Computed values

beta-Ga2O3, C–Fe complex (C_O–Fe_Ga), charge +3, spin 2, on the Ga site with 6 O at a mean 2.00 Å and the O site with 3 Ga at a mean 1.87 Å, about Cs symmetry, nucleus: Ga with 5 O at 1.88 to 2.03 Å, 3.52 Å from the atom with the most spin, mean of 2 alike; DFT-HSE06 (remark: the isotropic part lacks core polarization); ⁶⁹Ga isotropic hyperfine coupling 7.56 MHz; Ga-69 dipolar hyperfine constant A_dip (A∥ = A_iso + 2A_dip) 0.67 MHz
alpha-GaN, B–Sc complex (B_Ga–Sc_Ga), charge +1, spin 1/2, about Cs symmetry, nucleus: Ga with 4 N at 1.94 to 1.95 Å, 3.49 Å from the atom with the most spin; r²SCAN on HSE06 geometries (remark: the isotropic part lacks core polarization; in a test radical the isotropic part was over 25% off the all-electron value); ⁶⁹Ga isotropic hyperfine coupling -12.0 MHz; Ga-69 dipolar hyperfine constant A_dip (A∥ = A_iso + 2A_dip) 0.54 MHz